AgAlSe2 (silver aluminum selenide) (space group P42/m); DFT (r2SCAN); formation energy per atom: -0.7 eV/atom
(0 0 1)-oriented ScGe3 surface (space group Cmcm), film thickness 5.7 Å; hybrid DFT (HSE06); calculated bandgap: 0.0 eV
GeTiTe3, sheet; DFT (r2SCAN) (remark: doubtful: a missing or small moment may come from starting with too little spin, or none); vacuum work function: 4.5 eV
Nb3Ir (space group Pm-3n), gallium atom occupying an iridium lattice site (GaIr), 12.5% Ga doping; DFT (r2SCAN); unit-cell parameter a: 5.149 Å; average distance from the dopant site to its 12 nearest neighbors: 2.876 Å; change in cell volume per atom: 0.014 %